Computed values

Within PBE, ordered Ge₀.₅Si₀.₅O₂ in Pc (+1.5% uniaxial strain along [010], other dimensions held) is found to have a calculated lowest direct band-gap energy E_dir of 4.289 eV. Within LAK, Sn2GeSi in P3m1 (-0.75% biaxial strain in the (0001) plane) is found to have a strain energy per atom of 1.440 meV per atom and a mean in-plane normal stress in the tension-positive convention of -1.077 GPa. A two-dimensional crystal of ordered SnS₀.₅Se₀.₅ (on the lattice of Ge2SSe) was studied in PBEsol, where its calculated lowest direct band-gap energy E_dir equals 1.222 eV. Within PBEsol, TiRuSrBaO₆ in P4₂/mmc (remark: doubtful: it includes the strain energy of another functional's geometry) is found to have a ΔHf of -2.79 eV/atom. Hf4SO7 in P1 (+2% uniaxial strain along [010]) was studied in SevenNet-l3i5 (machine-learned potential), where its strain energy per atom equals 2.440 meV per atom and its uniaxial stress σ (positive in tension) equals 3.206 GPa. Within PBE, InGaAl2N4 in I-4 (at 10 GPa) is found to have a calculated lowest direct band-gap energy E_dir of 2.400 eV. Within HSE06@PBE, ZnPbSSe in P3m1 (+3% uniaxial strain along [0001]) is found to have a calculated lowest direct band-gap energy E_dir of 1.211 eV. Ti₃TaSi₄ in Pmmm (-1.2% biaxial strain in the (100) plane) was studied in LDA, where its a-axis length equals 3.571 angstrom, its lattice constant b equals 4.225 angstrom, its c-axis lattice parameter equals 7.437 angstrom, its ρ_calc equals 6.464 g/cm^3, its average distance from each atom to its closest neighbor equals 2.568 angstrom and its shortest center-to-vertex distance in the Ta coordination polyhedron equals 2.608 angstrom. Within PBEsol, NaVSe2 in R-3m is found to have a volume per atom of 20.2 Å3/atom. FeCsS₂O₈ in P-3m1 was studied in PBE+U, where its volume per atom equals 17.0 Å3/atom. A two-dimensional crystal of ordered Sn₀.₅Ge₀.₅Se (+2% uniaxial strain along a shortest lattice vector, other dimensions held) was studied in PBE, where its average distance from each atom to its closest neighbor equals 2.625 angstrom, its distance between the outermost atomic planes equals 2.681 angstrom, its shortest center-to-vertex distance in the Ge coordination polyhedron equals 2.542 angstrom and its longest Ge bond length in the first coordination shell equals 2.707 angstrom. VHfSi₂ in Pmn2₁ was studied in PET-OMat-S (machine-learned potential), where its bulk elastic modulus equals 161 GPa.